Calculated properties

formula, system, theory, isotropic ¹⁷O HFCC [MHz], electron–nuclear dipolar coupling constant T for ¹⁷O (A∥ = A_iso + 2T) [MHz], ¹⁷O nuclear quadrupole coupling e²Qq/h [MHz], integrated spin magnetization in the atom's Voronoi volume [electrons]
corundum (aluminum(III) oxide), "Y–C complex (YAl–CO), charge +3, spin 1/2, about C1 symmetry, nucleus: O with 3 Al at 1.81 to 1.92 Å and 1 Y at 2.48 Å, 2.6 Å from the atom with the most spin", PBEsol on HSE06 geometries, -5.98, -3.87, 2.41, 0.026
monoclinic hafnium(IV) oxide, "W–Sn complex (WHf–SnHf), charge +1, spin 1/2, about C1 symmetry, nucleus: O with 1 W at 2.01 Å and 2 Hf at 2.17 to 2.24 Å, 2.01 Å from the atom with the most spin", DD-PBE0 on HSE06 geometries, 0.46, -6.45, -3.08, 0.043